{"formula": "TlBiTe2 (thallium bismuth telluride)", "sg": "No. 166", "xc": "PET-OMAD-S (machine-learned potential)", "G_VRH [GPa]": 17.54, "Young's modulus E in the Hill approximation [GPa]": 44.41, "second-order elastic constant C11 [GPa]": 60.57, "second-order elastic constant C12 [GPa]": 18.90, "second-order elastic constant C13 [GPa]": 22.96, "second-order elastic constant C33 [GPa]": 39.05}
{"formula": "B2 RhAl", "sg": "Pm-3m", "xc": "PBEsol", "polycrystalline longitudinal elastic wave velocity vl [km/s]": 6.500, "transverse wave speed cT in a polycrystalline solid [km/s]": 3.495, "ΘD (elastic) [K]": 492.5}
{"formula": "Sr2Ge", "sg": "Pnma", "xc": "PBE0@PBE", "calculated smallest valence-to-conduction band gap at the same k-point [eV]": 1.397}
{"formula": "Au2S", "sg": "Pn-3m", "case": "+2% biaxial strain in the (001) plane, other dimensions held", "xc": "HSE06@PBE", "calculated smallest valence-to-conduction band gap at the same k-point [eV]": 2.777}